Simulation summary

At the r2SCAN+D3(BJ) level, BiSb3Se3 (R-3m) (on the lattice of BiSb3Te3) shows an average nearest-neighbour interatomic distance of 2.916 Å and an average distance from the Se site to its first coordination shell of 2.984 Å.
At the GGA-PBEsol level, PtCoIr2 (P4mm) (spins up-down-up-down) shows an average nearest-neighbour interatomic distance of 2.610 Å.
According to r²SCAN, BeNaAs (P63/mmc) (+2% biaxial strain in the (10-10) plane, other dimensions held) has an average nearest-neighbour interatomic distance of 2.523 Å, a smallest first-neighbour distance of arsenic of 2.209 Å and a d_max from As to its first coordination shell of 2.231 Å.
According to r²SCAN, Pb4SO3 (P-43m) (on the lattice of Ba4SO3) has an average nearest-neighbour interatomic distance of 2.638 Å and a mean Pb-site bond distance (CN = 4) of 2.682 Å.
According to r²SCAN, AuLa3N3 (P4/mmm) (+2.25% uniaxial strain along [100], other dimensions held) has an average nearest-neighbour interatomic distance of 2.339 Å, a smallest first-neighbour distance of nitrogen of 2.095 Å and a d_max from N to its first coordination shell of 2.694 Å.
According to r2SCAN+D3(BJ), Sb2PTe3 (Cm) (+1% uniaxial strain along [001], other dimensions held) has an average nearest-neighbour interatomic distance of 2.776 Å, a smallest first-neighbour distance of phosphorus of 2.529 Å and a d_max from P to its first coordination shell of 3.135 Å.
According to r²SCAN, InZn2SrGe (I4mm) (on the lattice of SrMg2InGe) has an average nearest-neighbour interatomic distance of 2.902 Å and a mean Zn-site bond distance (CN = 8) of 3.006 Å.
At the r²SCAN level, InPd5 (Cmmm) (+1.2% shear strain between [010] and [100]) shows an average nearest-neighbour interatomic distance of 2.763 Å, a smallest first-neighbour distance of palladium of 2.750 Å and a d_max from Pd to its first coordination shell of 2.825 Å.
At the r²SCAN level, Ga2Ru2Ca3Sr (Cm) (+3.38% shear strain between [010] and [100]) shows an average nearest-neighbour interatomic distance of 2.755 Å, a smallest first-neighbour distance of ruthenium of 2.432 Å and a d_max from Ru to its first coordination shell of 2.456 Å.
At the r2SCAN+rVV10 level, GeGa4STe6 (P-3m1) (on the lattice of GeIn4STe6) shows an average nearest-neighbour interatomic distance of 2.806 Å and a mean Ga-site bond distance (CN = 6) of 2.885 Å.
According to r²SCAN, MgTiPt4Ga2 (Amm2) (on the lattice of MgScPt4Ga2) has an average nearest-neighbour interatomic distance of 2.596 Å and a mean Ti-site bond distance (CN = 13) of 2.921 Å.
At the r²SCAN level, AgGaS2 (silver gallium disulfide) (P-4m2) (on the lattice of AgGaSe2) shows an average nearest-neighbour interatomic distance of 2.466 Å and a mean S-site bond distance (CN = 4) of 2.542 Å.
At the r2SCAN+D3(BJ) level, 4Hb-tantalum disulphide (+1.5% biaxial strain in the (0001) plane, other dimensions held) shows an average nearest-neighbour interatomic distance of 2.477 Å, a smallest first-neighbour distance of sulfur of 2.471 Å and a d_max from S to its first coordination shell of 2.484 Å.
At the r2SCAN+D3(BJ) level, TiHfS2Se2 (P2/m) (on the lattice of HfZrS2Se2) shows an average nearest-neighbour interatomic distance of 2.526 Å and a mean Ti-site bond distance (CN = 6) of 2.553 Å.
According to GGA-PBEsol, Co6WNb (P-3m1) (on the lattice of NbWIr6) has an average nearest-neighbour interatomic distance of 2.655 Å and a mean Co-site bond distance (CN = 12) of 2.732 Å.
According to HSE06+D3, C2N4O4S3 (C2/c) (-3% biaxial strain in the (001) plane, other dimensions held) has an average nearest-neighbour interatomic distance of 1.370 Å, a smallest first-neighbour distance of nitrogen of 1.218 Å and a d_max from N to its first coordination shell of 1.562 Å.